(11-20)-oriented rhombohedral LuCuO2 surface [#166], thickness t = 3.4 Å / r2SCAN meta-GGA / conduction band minimum below the vacuum level 2.5 eV
(11-20)-oriented trigonal CaSn2Te3 surface [#164], thickness t = 8.9 Å / SOGGA / conduction band minimum below the vacuum level 3.4 eV